DFT results

Mg30ZnNiO32 (P4/mmm)
functional: Boltzmann equation in r2SCAN+U
mean relative phonon linewidth at room temperature (r2SCAN+U): 0.8 %

Ni1 O1 (Fm-3m, #225)
functional: Boltzmann equation in r2SCAN+U
mean relative phonon linewidth at room temperature (r2SCAN+U): 1.3 %